interstitial oxygen in the asymmetric Σ75 52.2° grain boundary (3 -4 0)/(2 -11 10) of body-centred cubic tungsten (ML-potential energy ranking 2 of 117 (1 = lowest energy), solute loading 0.66 atoms per nm²) was studied in RPBE (remark: not checked against measurements), where its segregation energy from its most stable site in bulk W (negative if bound) equals -3.07 eV.